According to vdW-DF-cx, Mo$_2$Co$_3$Al (space group Cmmm) has a density of states within about 0.2 eV of the Fermi level of 0.802 states/eV per atom.
According to r²SCAN, AuAg$_4$ (space group I4/mmm) has a density of states within about 0.2 eV of the Fermi level of 0.239 states/eV per atom, a shear modulus (Hill average) of 29.88 GPa, a Young's modulus (Hill average) of 82.36 GPa, an elastic constant C11 of 166.7 GPa, an elastic constant C12 of 71.60 GPa and an elastic constant C13 of 99.89 GPa.